First-principles data

compound, symmetry, case, method, remark, smallest-magnitude principal component of A(²⁷Al) [MHz], ²⁷Al principal hyperfine constant A_ii (middle in magnitude) [MHz], principal ²⁷Al hyperfine coupling of largest magnitude [MHz]
wurtzite AlN, No. 186, "complex of germanium incorporated on the aluminum sublattice and hydrogen at an interstitial site, charge -1, spin 1/2, about Cs symmetry, nucleus: Al with 4 N at 1.85 to 1.90 Å, 3.18 Å from the atom with the most spin", HSE06 hybrid DFT, this charge is never the stable one; the isotropic part lacks core polarization, -5.35, -5.90, -6.51